First-principles data

r2SCAN with half a core hole gives an O atom (neighbours Ga at 1.89 Å (which has 5 O), In at 2.17 Å (6 O), In at 2.24 Å (6 O), In at 2.36 Å (6 O)) in amorphous InGaZnO4 (cooled at 3 K/ps) (defect-free, quenched sample 4, 1 eV broadening, energy scale calibrated to ZnO's measured peak) (remark: not checked against measurements; a learned potential made the glass) a peak absorption cross section at the oxygen K edge (1st peak out of 2) of 1.02 Mb and an O K-edge absorption cross section at the 2nd of 2 peaks of 1.17 Mb.